Simulation summary

At the optB88-vdW//rev-vdW-DF2 level, the reaction 7/2 [Al(N(CH3)2)3]2(g) + ZrF4(g) → ZrAl3(s) + 4 AlF(g) + 21 CH3NCH2(g) + 21/2 H2(g) (remark: this method missed its lab check, putting depositions too far uphill) shows an electronic energy of reaction of 42.85 eV, a reaction free energy at 200 °C with each gas at 1 bar of 15.59 eV, a reaction free energy at 300 °C with each gas at 1 bar of 10.77 eV and a reaction free energy at 400 °C with each gas at 1 bar of 5.94 eV.

At the DFT (PBEsol) level, the band of the bend of OH bonded to Si (mixed with the Si-O stretch of OH bonded to Si; motion of the slab's own bonds; one mode per cell) at the reacting site before the step O-H* + Hf(NEt2)4 → O-Hf(NEt2)3* + HNEt2 on α-cristobalite SiO2(101) with a single-silanol density of 4.9 nm⁻² (supercell cross-section 1.6 nm²) (remark: not checked against measurements) shows an out-of-plane IR intensity per cell of 11 km/mol.

At the LAK on r²SCAN geometries level, a Zn atom (bonded to 5 O; 3.73 Å from the defect) at an O vacancy holding two H (charge 0; as two H on metals; the missing O was bonded to 2 Ga and 1 Zn; nearest metals Ga at 1.8 Å, Zn at 2.0 Å, Zn at 3.0 Å, Zn at 3.1 Å and Ga at 3.2 Å) in amorphous Ga-Zn oxide (Ga:Zn = 1:1) (remark: such values missed their lab check; a learned potential made the glass; includes a lasting rearrangement of the glass; the sign means little, as η is near 1) shows a C_Q (e²qQ/h) of ⁶⁷Zn of 16.6 MHz.

At the ωB97M-V with measured sublimation enthalpies and rev-vdW-DF2's formation energy of the solid level, the reaction Co(acac)2(g) + 2/3 Si3H8(g) → CoSi2(s) + 6/5 CH2CCCCH2(g) + 4 CO(g) + 109/15 H2(g) (acac: acetylacetonate) (remark: this method missed its lab check) shows a ΔH_rxn(298 K) of 7.24 eV.